First-principles data

YFe(AsO4)2 [I-4m2]
functional: r2SCAN+U shifted to the HSE06 gap
n(E ⊥ c) at 589 nm: 1.96
refractive index n_c at 589 nm: 2.12

PbMgCo2F8 [P2/m]
functional: r2SCAN+U shifted to the HSE06 gap
principal refractive index at 589 nm (23° from a): 1.59
refractive index (589 nm, 21° from c): 1.60
n_b(589 nm): 1.62

Y2WO3(SeO3)3 [P-1]
functional: r2SCAN shifted to the HSE06 gap
principal refractive index at 589 nm (36° from a): 1.98
n (λ = 589 nm, E nearly ⊥ ab): 2.05
index of refraction at 38° to the b-axis for a wavelength of 589 nm: 2.13

C14H10N4O6S [P-1]
functional: r2SCAN+rVV10 shifted to the HSE06 gap
index of refraction at 30° to the b-axis for a wavelength of 589 nm: 1.90
principal refractive index at 589 nm (26° from a): 2.24
refractive index (589 nm, 17° from c): 2.86

GeSb [C2/m]
functional: r2SCAN+rVV10 shifted to the HSE06 gap
refractive index (589 nm, 30° from c): 4.85
n_b(589 nm): 4.95
principal refractive index at 589 nm (40° from a): 5.02

Na4TlRh3O8 [R-3m]
functional: r2SCAN shifted to the HSE06 gap
n(E ⊥ c) at 589 nm: 2.51
refractive index n_c at 589 nm: 2.10

Ag2InGaTe4 [I-42m]
functional: r2SCAN+rVV10 shifted to the HSE06 gap
n(E ⊥ c) at 589 nm: 2.94
refractive index n_c at 589 nm: 3.64

PbTeF6 [P21/c]
functional: r2SCAN shifted to the HSE06 gap
refractive index (589 nm, 32° from c): 1.71
n_b(589 nm): 1.76
principal refractive index at 589 nm (44° from a): 1.78

BaCuF4 [I4/mcm]
functional: r2SCAN shifted to the HSE06 gap
n(E ⊥ c) at 589 nm: 1.49
refractive index n_c at 589 nm: 1.50

C11H11N3O2 [Cc]
functional: r2SCAN+rVV10 shifted to the HSE06 gap
refractive index (589 nm, 15° from c): 1.66
n_b(589 nm): 1.81
principal refractive index at 589 nm (16° from a): 1.98

Ag2SnGeS4 [Pmn2_1]
functional: r2SCAN shifted to the HSE06 gap
refractive index at 589 nm for light polarized along a: 3.83
n_b(589 nm): 2.77
refractive index n_c at 589 nm: 2.89

SrSn2F6 [C2/c]
functional: r2SCAN shifted to the HSE06 gap
principal refractive index at 589 nm (32° from a): 1.75
n_b(589 nm): 1.78
refractive index (589 nm, 16° from c): 1.82

MgMnSi4O10 [P4/ncc]
functional: r2SCAN+U shifted to the HSE06 gap
n(E ⊥ c) at 589 nm: 1.61
refractive index n_c at 589 nm: 1.60

AcAuAsH [P3m1]
functional: r2SCAN shifted to the HSE06 gap
n(E ⊥ c) at 589 nm: 3.84
refractive index n_c at 589 nm: 3.74

Ca5Ti2N6 [P-1]
functional: r2SCAN shifted to the HSE06 gap
refractive index (589 nm, 52° from c): 2.47
refractive index (589 nm, 38° from c): 2.56
principal refractive index at 589 nm (21° from a): 2.60

Bi14O20(SO4) [Cm]
functional: r2SCAN shifted to the HSE06 gap
n (λ = 589 nm, E nearly ⊥ ab): 2.31
principal refractive index at 589 nm (3° from a): 2.31
n_b(589 nm): 2.33